Computed values

HSE06 predicts that the Be(Si) defect in CrB-type ScSi (Cmcm) (Be doping level: 3.12%) has an electronic density of states near the Fermi level (within about 0.4 eV) of 0.397 states/eV per atom.